## O dangling bond (backed by one Si) with added OH near the interface of SiO2 on Si(001) (model 2), 3.8 Å into the a-SiO2 from interface 2
HSE06 results
remark: one site in one model; its depth differs with its charge; the site was built around H, so may be tight; a lower structure may be missing; not checked against measurements
OH dissociation energy to the free OH radical, Fermi level at the valence-band edge of silicon: 1.63 eV
energy to remove the bound OH as a free radical, with EF at mid-gap of Si: 1.06 eV
OH-radical binding energy, positive if bound, Fermi level at the conduction-band bottom of Si: 0.50 eV

## an N dangling bond (backed by two Si) with added OH near the interface of Si4O5N2 on Si(001), 4.5 Å into the amorphous Si4O5N2 from interface 2
HISS results
remark: one site in one model; the site was built around H, so may be tight; a lower structure may be missing; not checked against measurements
Eb (positive if bound) relative to an isolated OH radical at fixed charge 0: 2.76 eV
OH dissociation energy to the free OH radical, Fermi level at the valence-band edge of silicon: 2.71 eV
energy to remove the bound OH as a free radical, with EF at mid-gap of Si: 2.00 eV
OH-radical binding energy, positive if bound, Fermi level at the conduction-band bottom of Si: 1.30 eV